First-principles data

optB86b-vdW gives 1T-FeI2 (remark: in its own antiferromagnetic order) a net spin moment of 0.00 μB/atom.
PBE0 predicts that orthorhombic CaMn2O4 in Pbcm, No. 57 (remark: in its own antiferromagnetic order) has a net spin moment of 0.00 μB/atom.
DFT-HSE06 predicts that tetragonal VMoO5 in P4/n, No. 85 (remark: in its own antiferromagnetic order) has a net spin moment of 0.00 μB/atom.
AM05 gives Cr2GeC MAX phase a net spin moment of 0.00 μB/atom.